compound; space group; functional; remark; magnetic moment per atom [μB per atom]
Cs2HgF4; I4/mmm; r²SCAN+rVV10; -; 0.00
orthorhombic Fe3ZnAlB3; Cmcm; r²SCAN; the magnetic order is undecided; 0.55